Simulation summary

amorphous SiO2 with 4.1 OH per nm², reaction O-H* + MoCl5 → O-MoCl4* + HCl at a full inhibitor layer of 1,2,4-triazole (bound by triazole + OH* → C2H2N3* + H2O; 3.4 per nm²), 1.45 nm² cell, gas at 10 Pa
functional: transition-state theory on r²SCAN+rVV10
remark: not checked against measurements; one patch of a glass that a learned potential made; the slab has a lower form; with estimated vibrations
log10 of the prefactor of the reaction from the adsorbed state in s⁻¹ (400 °C): 14.2
log10 of the rate constant of the reaction from the adsorbed state in s⁻¹ (400 °C): -12.7

Si(100)-(2×1), with one H on each dimer atom, reaction Si-H* + PH3 → Si-PH2* + H2, 1.18 nm² cell, gas at 10 Pa
functional: transition-state theory on r²SCAN+rVV10
remark: this method missed its lab check on sticking probabilities; with estimated vibrations
log10 of the prefactor of the reaction from the adsorbed state in s⁻¹ (250 °C): 11.4
log10 of the rate constant of the reaction from the adsorbed state in s⁻¹ (250 °C): -8.3

Zr–Zr pair (neutral atoms, isolated), energetically lowest electronic state obtained
functional: scalar-relativistic r²SCAN
energy of the next electron configuration found above the lowest (1.5 Å apart): 0.52 eV
energy of the next electron configuration found above the lowest (1.6 Å apart): 0.49 eV
energy of the next electron configuration found above the lowest (1.8 Å apart): 0.36 eV
energy of the next electron configuration found above the lowest (2 Å apart): 0.39 eV
energy of the next electron configuration found above the lowest (2.2 Å apart): 0.12 eV

free-standing wurtzite (P6_3mc) ZnO(10-10) slab with 6 cation layers, (2×1) cell, 3 H2O(ads)/34 Å² on each side
functional: r²SCAN+rVV10
remark: not checked against measurements
mean cation Bader charge in cation layer 1 (counted from the surface, mean of both faces): 1.28 e
mean cation Bader charge in cation layer 2 (counted from the surface, mean of both faces): 1.27 e
mean cation Bader charge in cation layer 3 (counted from the surface, mean of both faces): 1.27 e

initially clean monoclinic ZrO2(-111) with 3.0 O per nm² each replaced by 2 F, reaction O(surface) + 2 HF(g) → 2 F(surface) + H2O(g), 1.33 nm² supercell
functional: rev-vdW-DF2//r²SCAN+rVV10
remark: not checked against measurements
mean reaction energy (from zero up to this coverage): -2.07 eV
mean reaction energy (from 1.5 per nm² up to this coverage): -1.85 eV

the reaction CH3I* → CH3* + I* on Co/Si-terminated CoSi(100)
functional: rev-vdW-DF2
remark: this method missed its lab check
activation barrier from the adsorbed reactant: 0.51 eV
energy of the transition state relative to the gas-phase reactant: -0.53 eV

clean amorphous Al2O3, surface Al atom (bonded to 3 O, and to Cl of the adsorbate; 0.2 Å below the adsorbate-free surface's top heavy atom) beside reacted TiCl4 (split into Cl3Ti (on Al and O) and Cl (on Al)), coverage 0.90 × 10¹⁴ cm⁻²
functional: PBEsol ΔSCF on r²SCAN+rVV10 geometries
remark: its lab check passed, but had no case like this; one small patch, and a learned potential made the glass; other products may be lower
core-level Al 2p3/2 binding-energy shift (relative to the substrate's own line): 0.43 eV

first intermediate in the aqueous cleavage of the Si-Ge bond of Si(GeH3)F2-GeH3 (a cluster model of SiGe) by water, 3 further explicit waters, in pure water, associative path; at this point: adduct
functional: ωB97M-V/SMD//B3LYP-D4
Si-Ge Wiberg bond order (bond to the leaving group): 0.90
intrinsic atomic orbital charge on the central Si: 1.25 e
intrinsic atomic orbital charge on the leaving Ge: 0.15 e
Si-O Wiberg bond order (new bond): 0.65

reaction Ru(C2H5)Cp(CO)2* → RuCp(CO)2* + C2H5* on Ru(0001) precovered with 5.0 O per nm², supercell area of 1.59 nm²
functional: harmonic transition-state theory on RPBE//rev-vdW-DF2
remark: may be too fast, as any rise to the separated fragments isn't counted
log10 of the reaction probability per collision from the gas (300 °C, if the layer doesn't block it): -17.5

gas-phase dissociative electron attachment e⁻ + MoCpH2 → MoH2⁻ + Cp
functional: r²SCAN-D4//ωB97X-D3(BJ)
remark: not checked against measurements
thermochemical threshold energy at 0 K: 2.26 eV

amorphous In-Zn-O with In:Zn = 1:2, Zn atom (bonded to 4 O at 1.97 to 2.04 Å) (the lower in coupling of 2 such), no defects, quench #2
functional: r²SCAN with semicore states
remark: such values missed their lab check; a learned potential made the glass
quadrupole coupling C_Q of ⁶⁷Zn: -11.7 MHz

rearranged NH2/NH-terminated amorphous Si3N4 after adsorption of 6.9 HF/nm², 1.16 nm² supercell
functional: r²SCAN+rVV10
remark: a rebuilt layer, which a real surface needn't reach; from a provisional projection; one patch of a glass that a learned potential made
mean ICOHP of the intact back bonds to Si before the modification (surface N bonded to 1 H of the added atoms): -7.94 eV
mean ICOHP of the intact back bonds to Si after the modification (surface N bonded to 1 H of the added atoms): -8.40 eV

ZrO2:Gd (Pca2₁, 6.25% cation-site substitution, 1.56% of O sites vacant for charge balance), (111) film, +1% biaxial strain, Zr30Gd2O63 SQS cell, single domain, axis 1 = long axis, axis 3 ∥ P (fluorite reference)
functional: DFT-r2SCAN
remark: not checked against measurements
piezoelectric constant e33: -0.74 C/m²
piezoelectric constant e31: -1.50 C/m²
piezoelectric constant e32: -1.67 C/m²
piezoelectric constant e15: -0.13 C/m²
piezoelectric constant e24: 0.85 C/m²

Mn substituting for Al at the Σ5 (310)[001] symmetric tilt grain boundary in θ-CuAl2, solute coverage of one atom per 0.91 nm²
functional: RPBE
remark: not checked against measurements
segregation energy from a substitutional site in bulk CuAl2 (negative if bound) (most stable site): -0.35 eV

ZnGaInO4 in P2/m, monoclinic, N_O-V_O complex, Ga/Zn row ordering, q = -1, point group C1
functional: DFT-r2SCAN
mean distance from N to 2 Ga neighbours (for the defect's N): 1.880 Å
net spin moment: 0 μB

isolated system of one neutral indium atom and one neutral lanthanum atom, lowest electronic state found, relative to the separated-atom limit
functional: scalar-relativistic Hartree-Fock
remark: not checked against measurements
interaction energy (1.4 Å apart): 66.19 eV
interaction energy (1.5 Å apart): 47.12 eV
interaction energy (1.6 Å apart): 33.65 eV
interaction energy (1.8 Å apart): 17.21 eV
interaction energy (2 Å apart): 8.844 eV
interaction energy (2.2 Å apart): 4.436 eV

TiSi2(001) (Strukturbericht C54, clean surface), surface Si atom (bonded to 2 Si and 3 Ti, and to O of the adsorbate; 0.1 Å below the adsorbate-free surface's top heavy atom) beside reacted H2O2 (split into OH (on Ti) and OH (on Si and Ti)), coverage 0.64 × 10¹⁴ cm⁻²
functional: r²SCAN on r²SCAN+rVV10 geometries
remark: the thin slab distorts; the surface is metastable, as it has a lower form; other products may be lower
Bader charge of Si (ground state): 0.24 e
Bader charge of Si (with the core hole, counting its charge): -0.27 e

gaseous WF4Cl2, name: dichlorotetrafluorotungsten
functional: ωB97X-D3(BJ)
zero-point energy: 0.341 eV
lowest harmonic wavenumber: 99 cm-1
highest harmonic wavenumber: 739 cm-1

the reaction Al(N(CH3)2)2(Cp)* → Al(N(CH3)2)(Cp)* + N(CH3)2* on Al-terminated γ-TiAl(110)
functional: optB88-vdW//rev-vdW-DF2
remark: the same calculation in rev-vdW-DF2 missed its lab check
activation barrier from the adsorbed reactant: 0.40 eV
energy of the transition state relative to the gas-phase reactant: -2.27 eV

TlMgLi2 in Fm-3m, cubic, r2SCAN lattice parameters and atomic positions
functional: r²SCAN + Boltzmann transport with a constant mean free path
remark: this method missed its lab check
apparent carrier density from the size of the mean Hall coefficient at 295 K: 7.12 ×10²² cm⁻³
Hall mobility at 295 K per nm of mean free path: 0.760 cm²/(V s)

isolated system of one neutral hydrogen atom and one neutral bromine atom, lowest electronic state found, relative to the separated-atom limit
functional: scalar-relativistic r²SCAN
remark: not checked against measurements
interaction energy (1.2 Å apart): -3.124 eV

FeH(CO)4⁺ + H + 2e⁻ channel in electron ionization of gaseous FeH2(CO)4
functional: ωB97M-V//ωB97X-D3(BJ)
remark: not checked against measurements
thermochemical threshold energy at 0 K: 10.44 eV

Hf0.5Zr0.5O2:Y (Pca2₁, 6.25% cation-site substitution, 1.56% of O sites vacant for charge balance), (001) film, 0% biaxial strain, Hf15Zr15Y2O63 SQS cell, single domain, axis 1 = long axis, axis 3 ∥ P (fluorite reference)
functional: DFT (LDA)
remark: not checked against measurements
piezoelectric constant e33: -1.51 C/m²
piezoelectric constant e31: -0.89 C/m²
piezoelectric constant e32: -1.45 C/m²
piezoelectric constant e15: -0.10 C/m²
piezoelectric constant e24: 0.72 C/m²

Nb-segregated Mo(110)/wz-AlN(000-1) coincidence interface, N-terminated, area per solute 0.84 nm², supercell with 6:5 surface cells, rotation angle 19.5°, in-plane strains in AlN of 1.4% and -0.6%
functional: DFT-r2SCAN
remark: not checked against measurements; an idealized interface, with no sites tried inside the AlN
segregation energy from a substitutional site in bulk Mo (negative if bound) (most stable site): -0.45 eV